Calculated properties

ordered SnS1.5Se0.25Te0.25 (P3m1) by HSE06 (remark: doubtful: it includes the strain energy of another functional's geometry) -> heat of formation -0.32 eV atom⁻¹